SnSb2Te4, nanosheet
functional: DFT-PBEsol
valence band maximum below the vacuum level: 4.9 eV